Computed values

Ti2TcGa (P4/mmm); DFT (r2SCAN); ΔH$_f$: -0.6 eV/atom
tetragonal Tl$_2$OsBr$_6$ (I4/mmm); r2SCAN+rVV10; ΔH$_f$: -0.6 eV/atom